Calculated properties

r2SCAN+U run on Li3Mn2Cr2O8 [P-1] finished: m_e* (DOS) = 1.4 m₀, effective density of states in the conduction band at 300 K = 4.1e+19 per cm³, separation between the lowest conduction band and the next one of the same spin = 0.38 eV, energy separation to the opposite-spin conduction band minimum = 0.81 eV, m_h* = 1.7 m₀, hole density-of-states effective mass = 1.3 m₀
r2SCAN+U shifted to the HSE06 gap run on Ba2Ni(BO3)2 [R-3m] finished: photon energy at which the direct absorption coefficient reaches 1 μm⁻¹ = 5.53 eV, calculated absorption onset relative to the band gap = 0.36 eV, photon energy at which the direct absorption coefficient reaches 10 μm⁻¹ = 5.90 eV, direct optical absorption coefficient α at λ = 589 nm = 0.00 per μm, limiting efficiency of a 0.5-micrometre-thick solar cell based on the direct absorption spectrum = 0.0 %
r2SCAN+rVV10 run on K3NpSn2S6 [C2/m] finished: D(E_F) with spin-orbit interaction = 0.28 per eV per atom
r2SCAN run on ScCoAl4 [Cmcm] finished: ε_2^inter(3 eV) = 18, ε_2^inter(5 eV) = 9.7